Q: What does spin-polarized r²SCAN+rVV10 on geometries relaxed without spin give for an orthorhombic (Pca2_1) Hf0.5Zr0.5O2(001) ferroelectric capacitor with Ti-terminated TiN(111) electrodes at zero bias (8 cation planes thick, ordered alloy, rock-salt TiN strained to fit the film, abrupt single-domain model, polarization counted from cubic fluorite, with 1/2 F added for each outermost cation at its top interface) (remark: not checked against measurements)?
A: The E_up − E_down per unit area is -0.14 J/m^2.